CaPd3 in R-3m; r²SCAN; net magnetic moment 0.00 μB per atom
hexagonal CaCo3Ru3P4 (calcium cobalt ruthenium phosphide) in P-6m2, hexagonal; GGA-PBEsol; net magnetic moment 0.00 μB per atom